{"formula": "CaYRu2Si2", "sg": "P4mm", "xc": "r2SCAN meta-GGA", "number of 4d electrons per yttrium atom in filled states": 2.0, "centre of gravity of the occupied Y 4d states with respect to the Fermi energy [eV]": -2.45, "number of 4d electrons per ruthenium atom in filled states": 7.6, "centre of gravity of the occupied Ru 4d states with respect to the Fermi energy [eV]": -2.63, "number of 3p electrons per silicon atom in filled states": 3.0, "centre of gravity of the occupied Si 3p states with respect to the Fermi energy [eV]": -3.28}
{"formula": "umbite-type K2TiSi3O9·H2O", "xc": "r2SCAN meta-GGA", "energy above hull (E_hull) [meV/atom]": 0.0, "E_coh per atom [eV per atom]": 5.63, "theoretical density [g cm⁻³]": 2.70, "lab value": "density = 2.701 g/cm³ (powder, calculated from X-ray cell, X-ray diffraction)"}
{"formula": "ordered Hf1.5Zr1.5Sn", "sg": "Pmmm", "xc": "r2SCAN meta-GGA", "volume-normalized absorption cross section of a small nanosphere in water (400–700 nm) [μm²/μm³]": 16, "volume-normalized absorption cross section of a small nanosphere in water (700–1350 nm) [μm²/μm³]": 4.4}
{"formula": "Sm2TiO5", "sg": "Pnma", "xc": "r²SCAN shifted to the HSE06 gap", "static index of refraction (electronic only)": 1.98, "clamped-ion dielectric permittivity ε(∞)": 3.94, "RI at 589 nm": 2.02, "birefringence Δn at long wavelengths": 0.019, "optical birefringence at 589 nm": 0.019, "Abbe number": 37}
{"formula": "Ba3Al2Sn4", "sg": "C2/m", "xc": "r2SCAN meta-GGA", "mean atoms-in-molecules (AIM) basin volume for Ba [Å³]": 29.9, "mean atoms-in-molecules (AIM) basin volume for Al [Å³]": 16.9, "mean atoms-in-molecules (AIM) basin volume for Sn [Å³]": 42.3}
{"formula": "NiRuP6", "sg": "C2/m", "xc": "r2SCAN meta-GGA", "C44 [GPa]": 101, "C55 [GPa]": 109, "C66 [GPa]": 99.3, "C15 [GPa]": -5.6, "C25 [GPa]": -0.3, "C35 [GPa]": 6.3}
{"formula": "Fe3Ni3Pt2", "sg": "Pmmm", "xc": "r2SCAN meta-GGA", "Ni-site μ_spin magnitude (incl. SOC) [μ_B]": 0.86, "Pt-site μ_spin magnitude (incl. SOC) [μ_B]": 0.38, "total spin mag. moment incl. SO coupling [μB per formula unit]": 12.39}
{"formula": "Ba6UO8", "sg": "Fm-3m", "xc": "r²SCAN+U", "volume-normalized absorption cross section of a small nanosphere in water (400–700 nm) [μm²/μm³]": 3.9, "volume-normalized absorption cross section of a small nanosphere in water (700–1350 nm) [μm²/μm³]": 6.1}